Computed values

1. Ga$_2$O$_3$ (amorphous), O atom (bonded to 3 Ga; 3.62 Å from the defect) at an O vacancy (charge +2; the missing O was bonded to 3 Ga; nearest metals Ga at 2.3 Å, Ga at 2.3 Å, Ga at 2.5 Å, Ga at 3.1 Å and Ga at 3.1 Å): r2SCAN meta-GGA (remark: such values missed their lab check; a learned potential made the glass) ¹⁷O QCC (C_Q) 3.42 MHz, asymmetry η$_Q$ of the quadrupole coupling tensor 0.24
2. P-4m2 InAlP$_2$ with 6.8×10²⁰ Cd atoms/cm³ occupying 6.25% of the In positions, periodically doped ordered alloy, neutral impurities, r2SCAN cell parameters from before doping, excluding SOC: TASK on r2SCAN geometries (remark: not checked against measurements) p/N$_A$ 1
3. alpha-aluminum(III) oxide, $\mathrm{Ge_{Al}}$-$\mathrm{N_{O}}$ associate, charge -1, spin 1/2, about C1 symmetry, nucleus: N with 1 Ge at 1.79 Å and 3 Al at 1.84 to 1.93 Å, part of the defect, 1.79 Å from the atom with the most spin: HSE06 hybrid DFT (remark: this charge is never the stable one) a$_{iso}$(¹⁴N) 27.2 MHz, dipolar hyperfine coupling T of ¹⁴N (A∥ = A$_{iso}$ + 2T) 5.63 MHz, e²Qq/h (¹⁴N) 1.93 MHz, asymmetry of the EFG tensor 0.46, ∫(ρ↑ − ρ↓) dV over the atom's Voronoi cell 0.098 electrons, s contribution to the site's PAW-sphere spin magnetisation 0.010 electrons
4. ordered Sc$_{0.125}$Al$_{0.875}$N in Cm, $\mathrm{Ca_{Sc}}$ defect, atomically ordered alloy: r2SCAN meta-GGA r$_{min}$(Ca–N), charge state q = 0 2.17 Å, Ca off-site displacement, q = 0 0.12 Å
5. BAs (F-43m) at a substitutional Mg doping level of 5.7×10²⁰ cm⁻³ (B-site dopant fraction x = 1.56%), neutral dopants arranged periodically, fixed undoped r2SCAN cell, without spin-orbit interaction: LAK on r2SCAN geometries (remark: not checked against measurements) unfolded spectral weight at the Fermi level 59 %, projection of the band onto Mg atoms at the Fermi surface 2.7 %, contribution of the replaced host atom to the band at the Fermi surface before doping 0.7 %
6. WSi$_2$ (tungsten silicide) in I4/mmm, $\mathrm{Zr_{Si}}$ defect, chemical-potential range limited by precipitation of the pure elements or by vacancies forming spontaneously, without other compounds as competing phases: optB86b-vdW on r2SCAN geometries (remark: not checked against measurements; may not be converged with the cell's size) defect formation energy of dissolved Zr, W-rich chemical potentials, bulk Zr reference 1.64 eV, defect formation energy of dissolved Zr, Si-rich chemical potentials, bulk Zr reference 2.10 eV
7. beta-trisilicon tetranitride, $\mathrm{Rh_{Si}}$ defect, net charge +1 e: DFT (PBEsol) (remark: its small supercell probably lowers the symmetry) Rh self-force constant along the softest principal axis 17.6 eV/Å², Rh self-force constant in the principal direction of intermediate stiffness 31.4 eV/Å², on-site force constant of Rh along the stiffest direction 42.6 eV/Å²
8. antipolar ZrO$_2$ (Pbca) with Al at 12.5% of cation sites and 3.12% of O sites left vacant for charge compensation, dopants filling neighbouring cation planes sequentially, planes normal to b of the polar phase, relaxed lattice, Zr$_{28}$Al$_4$O$_{62}$ simulation cell: HSE06 on r2SCAN+rVV10 geometries (remark: not checked against measurements; the polar phase is strongly distorted) energy relative to the polar o-phase (Pca2_1) 27.0 meV per formula unit
9. Re (rhenium) in P6$_3$/mmc, free-standing [2$\bar{1}$$\bar{1}$0] NW (diameter 0.97 nm), periodic cell of 14 atoms, current parallel to the wire, at 300 K: PBEsol + non-self-consistent spin-orbit coupling on rescaled r2SCAN geometries (remark: not checked against measurements) ballistic conductance G$_b$ 11.9 G₀, specific ballistic conductance G$_b$/A 1.25 ×10¹⁵ S/m², conductance per unit cross section relative to bulk in the ballistic limit 1.28, electrical conductivity normalized to the bulk value for the same constant relaxation time 1.22
10. Dy$_2$O$_3$ (dysprosium sesquioxide) in Ia$\bar{3}$, $\mathrm{Ru_{i}}$ defect: DD-RSH-CAM (remark: a lower state may be missing; this method missed its lab check on levels) ZPL of the conduction-band-to-defect transition (initial charge state +3) 4.41 eV, relaxation energy for electron capture in charge state +3 0.97 eV, ⟨ħω⟩ (e⁻ capture, initial q = +3) 60 meV, lower limit of the Huang-Rhys parameter for electron capture at q = +3 16.1, classical nonradiative multiphonon (NMP) barrier for electron capture in charge state +3 3.03 eV, peak photon energy emitted if electron capture by the +3 charge state is radiative 3.44 eV
11. otherwise clean GaSb(110) surface, reaction CH3* → CH2* + H* (decomposition of an adsorbed fragment; the group's H moves to a surface Ga atom that is two bonds from its site, and its C atom bonds to a surface Sb atom that is bonded to its site) at two bonded surface atoms (Ga-CH3 and Sb-H), surface cell area 1.58 nm²: HSE06-D3(BJ)//r2SCAN+rVV10 (remark: r2SCAN+rVV10 missed its lab check on barriers; a structure isn't fully relaxed) E$_a$ 3.38 eV, reverse activation barrier E$_a$(rev) 2.10 eV
12. the reaction Ni(CH2CHCH2)2* → Ni(CH2CHCH2)* + CH2CHCH2* on Ni-terminated δ-Ni2Si(100) (axes b < a < c) precovered with 22.9 Ni per nm², 1.05 nm² cell: harmonic transition-state theory on rev-vdW-DF2 (remark: this method missed its lab check on clean surfaces' barriers; no saddle, as the path falls straight to the products; may be too fast, as any rise to the separated fragments isn't counted) log10 of the reactive uptake coefficient per gas-surface collision at T = 300 °C 0.0
13. dissociation of adsorbed (CH$_3$)$_3$CNH$_2$ into adsorbed CH$_3$C(CH$_2$)(CH$_3$)NH$_2$ and H on Cl-precovered Rh(111) (6.0 Cl atoms per nm²), 1.01 nm² surface supercell: harmonic transition-state theory on optB88-vdW//rev-vdW-DF2 (remark: the same calculation in rev-vdW-DF2 missed its lab check on clean surfaces' barriers; the barrier may be too high, as the path starts above the reactants' lowest state; any barrier to entering the layer is left out; may be too fast, as any rise to the separated fragments isn't counted) decadic logarithm of the reactive sticking coefficient at 300 °C in the absence of blocking by the layer -0.5
14. reaction of [Cr(H$_2$PO$_4$)(H$_2$O)$_5$]²⁺ with H$_2$PO$_4$⁻ in water to give [Cr(H$_2$PO$_4$)$_2$(H$_2$O)$_4$]⁺ and H$_2$O, ligand, in any protonation state: phosphate: LC-ωPBE-D3(BJ)/SMD//B3LYP-D4 with no outer waters (remark: the same calculation in ωB97M-V/SMD missed its lab check; the method's mean absolute error on like measurements is 10.4 log units) base-10 logarithm of the binding constant K at 25 °C 11.8
15. gaseous Ru(PhEt), name: (ethylbenzene)ruthenium: binary-encounter-Bethe (BEB) theory on G0W0 levels//ωB97X-D3(BJ) (remark: not checked against measurements) peak electron-impact total ionization cross section (TICS) 30.1 Å², electron energy at which the ionization cross section peaks 68 eV
16. wurtzite gallium mononitride in P6$_3$mc, $\mathrm{Mn_{Ga}}$ defect, charge +1, spin 3/2, about Cs symmetry, nucleus: Ga with 4 N at 1.93 to 2.00 Å, 3.21 Å from the atom with the most spin, mean of 2 alike: DD-PBE0 on HSE06 geometries ⁶⁹Ga nuclear quadrupole coupling eQV_zz/h 15.9 MHz, ∫(ρ↑ − ρ↓) dV over the atom's Voronoi cell 0.011 electrons